Computed values

PET-OMAD-S (machine-learned potential) gives tetragonal BeCuAuSiSe4 (No. 82) a Hill shear modulus of 28.93 GPa, an E_VRH of 76.60 GPa, a Γ-point frequency of the computational cell's topmost phonon branch of 487.9 cm-1, a Poisson's ratio νH in the Hill approximation of 0.324, an aggregate compressional wave velocity VP of 4.233 km s⁻¹ and a polycrystalline shear wave velocity of 2.159 km s⁻¹. revTPSS predicts that tetragonal CsCo2P2 (No. 139) (remark: doubtful: it includes the strain energy of another functional's geometry) has an enthalpy of formation of -0.54 eV per atom. LDA predicts that C7Ge4Si (P3m1) has an average volume per atom of 11.0 Å3/atom. MACE-MPA-0 (machine-learned potential) predicts that orthorhombic BaBi2O4 (No. 63) has a lowest ω_opt(Γ) (< 0 if imaginary) of -133.6 cm-1. PBEsol gives tetragonal Y2AgAu3In2 (No. 115) an aggregate compressional wave velocity VP of 3.482 km s⁻¹, a polycrystalline shear wave velocity of 1.517 km s⁻¹ and an elastic-constant Debye temperature TD of 186.7 K. HSE06 gives orthorhombic FrCs3Br4 (No. 65) (remark: without LO-TO splitting) a top zone-centre optical mode of 82 cm-1. r²SCAN predicts that GaBPSb (I212121) has an average volume per atom of 18.9 Å3/atom. r²SCAN predicts that tetragonal ZnInGaS4 (No. 82) has an electron effective mass m* of 0.22 m0. TM predicts that orthorhombic TiNbWAg (No. 47) has a mean density of states in a window of roughly ±0.2 eV centred on EF of 0.896 states/eV per atom and a mean magnitude of the group velocity on the Fermi surface of 3.515 10⁵ m/s. PBEsol gives orthorhombic V5W3 (No. 65) a lowest ω_opt(Γ) (< 0 if imaginary) of 139.4 cm-1, an EPC constant λ of 0.596 and a mean free path of electrons at 300 K of 4.927 nm. PBEsol predicts that trigonal BaLaAg2Sb2 (No. 164) has a bulk resistivity at room temperature of 96.5 μΩ cm. r²SCAN gives rhombohedral MgGa2HfO6 (No. 146) (+1.2% uniaxial strain parallel to [11-20]) a unit-cell parameter a of 5.131 Å, a unit cell dimension c of 13.74 Å, a ρ_calc of 6.911 g cm⁻³, a mean NN distance of 1.949 Å, a minimum distance from Hf to its nearest neighbors of 2.028 Å and a longest Hf–X distance (X = first-shell neighbor) of 2.160 Å.